Formula; Symmetry; Case; Functional; Result
Mg2ZnN2; I4/mmm; holes; HSE06 + spin-orbit coupling; "thermopower S with 1e+18 carriers/cm³ at 600 K 760 μV/K; thermopower S with 1e+19 carriers/cm³ at 600 K 562 μV/K; thermopower S with 1e+20 carriers/cm³ at 600 K 364 μV/K; thermopower S with 1e+21 carriers/cm³ at 600 K 174 μV/K"
Cs2P3; Fmmm; holes; HSE06 + spin-orbit coupling; "thermopower S with 1e+18 carriers/cm³ at 600 K 586 μV/K; thermopower S with 1e+19 carriers/cm³ at 600 K 389 μV/K; thermopower S with 1e+20 carriers/cm³ at 600 K 205 μV/K; thermopower S with 1e+21 carriers/cm³ at 600 K 81 μV/K"
orthorhombic silver copper sulfide (AgCuS); Pnma; electrons; HSE06 + spin-orbit coupling; "thermopower S with 1e+18 carriers/cm³ at 600 K -566 μV/K; thermopower S with 1e+19 carriers/cm³ at 600 K -371 μV/K; thermopower S with 1e+20 carriers/cm³ at 600 K -206 μV/K; thermopower S with 1e+21 carriers/cm³ at 600 K -108 μV/K"
orthorhombic Ga2Se3; Imm2; electrons; r2SCAN + spin-orbit coupling; "thermopower S with 1e+18 carriers/cm³ at 600 K -371 μV/K; thermopower S with 1e+19 carriers/cm³ at 600 K -192 μV/K; thermopower S with 1e+20 carriers/cm³ at 600 K -116 μV/K"
cubic Zn4P6ON12; I-43m; holes; HSE06 + spin-orbit coupling; "thermopower S with 1e+18 carriers/cm³ at 600 K 797 μV/K; thermopower S with 1e+19 carriers/cm³ at 600 K 599 μV/K; thermopower S with 1e+20 carriers/cm³ at 600 K 401 μV/K; thermopower S with 1e+21 carriers/cm³ at 600 K 203 μV/K"
tetragonal silver copper aluminum telluride (AgCuAl2Te4); I-42m; holes; HSE06 + spin-orbit coupling; "thermopower S with 1e+18 carriers/cm³ at 600 K 533 μV/K; thermopower S with 1e+19 carriers/cm³ at 600 K 342 μV/K; thermopower S with 1e+20 carriers/cm³ at 600 K 184 μV/K; thermopower S with 1e+21 carriers/cm³ at 600 K 78 μV/K"
monoclinic Ti(TeO3)2; P2_1/c; holes; r2SCAN + spin-orbit coupling; "thermopower S with 1e+18 carriers/cm³ at 600 K 790 μV/K; thermopower S with 1e+19 carriers/cm³ at 600 K 592 μV/K; thermopower S with 1e+20 carriers/cm³ at 600 K 395 μV/K; thermopower S with 1e+21 carriers/cm³ at 600 K 205 μV/K"
trigonal ordered AgIn0.5Al0.5O2; P-3m1; electrons; HSE06 + spin-orbit coupling; "thermopower S with 1e+18 carriers/cm³ at 600 K -468 μV/K; thermopower S with 1e+19 carriers/cm³ at 600 K -273 μV/K; thermopower S with 1e+20 carriers/cm³ at 600 K -106 μV/K"
rock-salt RbF; Fm-3m; holes; HSE06 + spin-orbit coupling; "thermopower S with 1e+18 carriers/cm³ at 600 K 963 μV/K; thermopower S with 1e+19 carriers/cm³ at 600 K 764 μV/K; thermopower S with 1e+20 carriers/cm³ at 600 K 566 μV/K; thermopower S with 1e+21 carriers/cm³ at 600 K 368 μV/K"
monoclinic calcium lanthanum silver selenide (Ca2LaAgSe4); P2/m; electrons; r2SCAN + spin-orbit coupling; "thermopower S with 1e+18 carriers/cm³ at 600 K -576 μV/K; thermopower S with 1e+19 carriers/cm³ at 600 K -379 μV/K; thermopower S with 1e+20 carriers/cm³ at 600 K -188 μV/K; thermopower S with 1e+21 carriers/cm³ at 600 K -37 μV/K"
rhombohedral Sr7Hf(BO3)6; R-3; electrons; HSE06 + spin-orbit coupling; "thermopower S with 1e+18 carriers/cm³ at 600 K -519 μV/K; thermopower S with 1e+19 carriers/cm³ at 600 K -323 μV/K; thermopower S with 1e+20 carriers/cm³ at 600 K -143 μV/K; thermopower S with 1e+21 carriers/cm³ at 600 K -27 μV/K"
hexagonal boron nitride (BN); P-6m2; electrons; r2SCAN + spin-orbit coupling; "thermopower S with 1e+18 carriers/cm³ at 600 K -748 μV/K; thermopower S with 1e+19 carriers/cm³ at 600 K -550 μV/K; thermopower S with 1e+20 carriers/cm³ at 600 K -353 μV/K; thermopower S with 1e+21 carriers/cm³ at 600 K -169 μV/K"